First-principles data

Formula & System & Theory & Remark & log10 of the net rate per site in s⁻¹ at 150 °C, ignoring competing reactions & log10 of the net rate per site in s⁻¹ at 250 °C, ignoring competing reactions & log10 of the net rate per site in s⁻¹ at 350 °C, ignoring competing reactions \\
\hline
amorphous SiO2 with 4.1 OH per nm² & reaction O-[C5H13O2Si]* + Ru(EtCp)2 → O-Ru(EtCp)* + [C5H13O2Si]EtCp (Ru(EtCp)2 = bis(ethylcyclopentadienyl)ruthenium) at a full inhibitor layer of trimethoxy(propyl)silane (bound by Si(nPr)(OMe)3 + H* → SiC5H13O2* + CH4O; 2.8 per nm²), less one molecule per cell,, 1.45 nm² cell, gas at 10 Pa & transition-state theory on r2SCAN+rVV10 & not checked against measurements; from a constrained structure, not a true saddle; one patch of a glass that a learned potential made; the final products' energy is unknown; the slab has a lower form; with estimated vibrations & -56.7 & -46.5 & -39.6 \\
amorphous Al2O3 surface bearing 7.2 OH groups per nm² & reaction Mo(C6H6)2 → Mo(C6H6)* + C6H6 at a full inhibitor layer of aniline (bound by aniline + OH* → C6H6N* + H2O; 4.5 per nm²), less one molecule per cell,, 1.11 nm² cell, gas at 10 Pa & transition-state theory on optB88-vdW//r2SCAN+rVV10 & not checked against measurements; a structure isn't fully relaxed; from a constrained structure, not a true saddle; one patch of a glass that a learned potential made; the constraint may raise the top; the slab has a lower form; with estimated vibrations & -49.0 & -39.5 & -33.0 \\